1. Ru [P63/mmc], cleavage through a sheet of Cu on Ru sites in the (0001) plane, 5.26 Cu per nm² or 1 per 3 primitive cells of the plane, neutral cell, cut between atomic planes 2.13 Å apart: r2SCAN+rVV10 on r2SCAN geometries (remark: the same calculation in r2SCAN missed its lab check) change in relaxed work of separation per Cu atom (bulk-to-surface segregation energy, negative if embrittling) -0.91 eV, relative change in relaxed cleavage energy compared with the pristine crystal -11.8 %